Within r²SCAN+rVV10, the reaction Si-O + HF → Si-F + H-O of one molecule with one Si-O bond in a-Al2SiO5 (attack on Si in one SiO4 unit, breaking a representative 1.64 Å bond to the O that bridges 1 Si and 1 Al at 129°) (remark: this method missed its lab check on reaction energies; a learned potential made the glass; the search is unsure in glasses with a metal; the molecule splits at another bond first) is found to have a ΔG_r (T = 25 °C, p_i = 1 bar for every gas) of 0.68 eV, a ΔG_r (T = 400 °C, p_i = 1 bar for every gas) of 1.28 eV and a ΔG_r (T = 900 °C, p_i = 1 bar for every gas) of 2.06 eV. the gas-phase dissociative ionization e⁻ + MoH3 → MoH2⁺ (rearranged) + H + 2 e⁻ was studied in B2GP-PLYP-D3(BJ)//ωB97X-D3(BJ) (remark: not checked against measurements), where its 0 K thermochemical threshold energy equals 9.33 eV. Within r²SCAN on r²SCAN+rVV10 geometries, a free-standing (001) film of 12 cation layers cut from monoclinic (P21/c) HfO2 (bare) (remark: not checked against measurements) is found to have a surface energy (mean of both faces) of 1.77 J/m², an energy above the bulk monoclinic (P21/c) polymorph of 243.2 meV per cation and an absolute value of the vacuum-level discontinuity across the film of 0.00 eV. The reaction PC4H11O3* → PC4H10O2* + HO* at a full inhibitor layer of butylphosphonic acid (bound by BuPO3H2 → PC4H10O3* + ½ H2; 5.4 per nm²) on clean W(110) (1.48 nm² supercell) was studied in RPBE//r²SCAN+rVV10 (remark: r2SCAN+rVV10 missed its lab check on layers' densities and losses; an unconfirmed saddle; other bonds change too; the initial surface has a lower form), where its activation energy E_a equals 0.91 eV. the aqueous wet-etch step in which NH3 breaks the Si-Cl bond of Si(SiH3)3-Cl (a cluster model for silicon previously etched with a halogen) (1 M etchant, 3 more waters treated explicitly, associative channel) was studied in r²SCAN-D4/SMD//B3LYP-D4 (remark: this method missed its lab check; rough, as its top isn't a saddle), where its Gibbs free energy barrier at 25 °C (largest rise from the reactants or any preceding minimum) equals 51.0 kJ/mol and its log10 of the reaction rate per bond in 1/s from the Eyring equation at 25 °C with 1 M etchant equals 3.9. Si2* → 2 Si* on the Al-terminated (100) surface of RuAl was studied in RPBE//rev-vdW-DF2, where its activation energy from the adsorbed reactant equals 0.87 eV. the gas-phase dissociation Ag(dmae)⁺ → Ag + dmae⁺ (rearranged) (dmae: 2-dimethylaminoethoxo) was studied in ωB97M-V//ωB97X-D3(BJ) (remark: not checked against measurements), where its D(0 K) equals -0.03 eV. Within r²SCAN, a Zn atom (bonded to 4 O; 2.89 Å from the defect) at interstitial H (charge -1; as H on metal; nearest metals In at 2.0 Å, In at 2.0 Å, Zn at 2.4 Å, Zn at 2.9 Å and In at 3.1 Å) in amorphous InGaZnO4 of low density (5.53 g/cm³) (remark: such values missed their lab check; a learned potential made the glass; usually not the lowest form at this charge) is found to have a C_Q(⁶⁷Zn) of -13.5 MHz and an electric field gradient asymmetry parameter of 0.84. The reaction RuO4 → RuO3* + O* at a full inhibitor layer of HCOOH (bound by HCOOH → CHO2* + ½ H2; 5.6 per nm²) on clean (100)-oriented TiN surface (1.78 nm² supercell) was studied in rev-vdW-DF2//r²SCAN+rVV10 (remark: not checked against measurements; a product has no bond to the surface, and might desorb), where its reaction energy from the separated reactants to the adsorbed products equals 0.21 eV. an adsorbed layer of OH on Si-terminated C54-TiSi2(111) (surface cell area 1.36 nm²) was studied in rev-vdW-DF2 (remark: the surface itself rearranges), where its work function Φ at 6.6 nm⁻² equals 3.81 eV and its mean atoms-in-molecules (Bader) net charge per adsorbate at 6.6 per square nanometre equals -0.82 e. Within binary-encounter-Bethe (BEB) theory on Hartree-Fock orbitals with an ωB97M-V threshold, gaseous Hf(OMe)4(OH2) (name: aquatetramethoxohafnium) (remark: not checked against measurements; Hartree-Fock's electronic state may differ from DFT's) is found to have a σ_max (total electron-impact ionization) of 23.4 Å² and an E(σ_max) for electron-impact ionization of 86 eV. LiMgPdSb in F-43m (r2SCAN-relaxed structure) was studied in r²SCAN + SOC (remark: the lattice has imaginary phonons at 295 K in one or more functionals), where its ρ₀λ figure of merit in the constant-mean-free-path approximation equals 70.9 ×10⁻¹⁶ Ω m². Within ωB97X-D3(BJ), the transition state (TS) of C6H5NH2(g) + cyclo[CH2SiH2CH2SiH2](g) → C6H5NHSiH2CH2SiH2CH3(g) (singlet path; second reactant: a molecular model of a carbosilane ring of two Si; surface modeled: a low-k organosilicate) is found to have a bond-breaking H···N distance of 1.07 angstrom, a Mayer bond order of the scissile hydrogen–nitrogen bond of 0.75, a bond-breaking Si···C distance of 2.55 angstrom, a Mayer bond order of the scissile silicon–carbon bond of 0.42, a r(H–C) for the bond being formed of 1.88 angstrom and a H–C Mayer bond order (forming bond) of 0.25. A Ga atom (bonded to 5 O; 3.13 Å from the defect) at an O vacancy holding one H (charge -1; as H on metal; the missing O was bonded to 3 Ga; nearest metals Ga at 1.6 Å, Ga at 1.8 Å, Ga at 2.1 Å, Ga at 3.4 Å and Ga at 3.4 Å) in amorphous gallium zinc oxide with an atomic Ga:Zn ratio of 5:1 was studied in r²SCAN (remark: not checked against measurements; a learned potential made the glass; metals trap two of the electrons, and in HSE06 such forms are almost never as stable as charge +1; without the cell's charged background, about 0.2 eV higher per unit of positive charge; with the core hole its sign may differ), where its ΔE_B(Ga 1s, initial state) with respect to the pristine-film Ga average equals -0.04 eV and its defect-induced initial-state shift in the Ga 1s binding energy of the same atom equals -0.21 eV. The reaction O-[C3H9Si]* + Si2Cl6 → O-Si(SiCl3)Cl2* + [C3H9Si]Cl at a full inhibitor layer of (dimethylamino)trimethylsilane (bound by SiMe3(NMe2) + H* → SiC3H9* + C2H7N; 2.8 per nm²), less one molecule per cell, on amorphous SiO2 with 4.1 OH per nm² (1.45 nm² cell, gas at 10 Pa) was studied in transition-state theory on rev-vdW-DF2//r²SCAN+rVV10 (remark: not checked against measurements; a higher saddle may lie on the way; one patch of a glass that a learned potential made; the slab has a lower form; with estimated vibrations), where its log10 k_fwd (k_fwd in s⁻¹, adsorbed reactant) at 400 °C equals -6.0. Within r²SCAN+rVV10//rev-vdW-DF2, the reaction Si(CH3)3(N(C(CH3)(NCH(CH3)2))(CH(CH3)2))* → Si(CH3)2(N(C(CH3)(NCH(CH3)2))(CH(CH3)2))* + CH3* on Cu(111) (remark: not checked against measurements) is found to have an energy of reaction with all species adsorbed separately of -0.14 eV.